When the (001) CNi8 surface (C2/m) is calculated with GGA-PBEsol, the specific surface energy is 1.07 J/m².
We ran r2SCAN+rVV10 on the (101) surface of Na4HgTe2 (P4/mmm) and found that its specific surface energy is 0.28 J/m².
We ran r²SCAN on the (111) NbO4V surface (Pbcn) and found that its specific surface energy is 1.02 J/m².
We ran r²SCAN on the (0001) Sb3Sc6Se6Tl2 surface (P-31m) and found that its specific surface energy is 0.13 J/m².
We ran r2SCAN+U+rVV10 on the (105) CuGd2O4 surface (I4/mmm) (remark: may be polar) and found that its specific surface energy is 1.40 J/m².
We ran r2SCAN+rVV10 on the (211) K2O2Zn surface (Ibam) and found that its specific surface energy is 0.60 J/m².
When the (010) surface of GdSc22CrTe12S24 (Pmm2) is calculated with r2SCAN+rVV10, the specific surface energy is 0.56 J/m².
We ran r²SCAN on the (013) Ni3Os3Rh2Ta4 surface (Pm) (spin polarization neglected) and found that its specific surface energy is 2.75 J/m².
When the (110) surface of NaIn2SbN4 (Pmn21) is calculated with r2SCAN+rVV10, the specific surface energy is 1.27 J/m².
We ran r²SCAN on the (010) CaLa2O6Pd surface (P21/c) and found that its specific surface energy is 1.28 J/m².
When the (0001) C8GeSi7 surface (P63mc) is calculated with r²SCAN (remark: may be polar), the specific surface energy is 3.85 J/m².
We ran r²SCAN on the (001) GeNi2Si surface (Pmn21) (spin polarization neglected) and found that its specific surface energy is 1.67 J/m².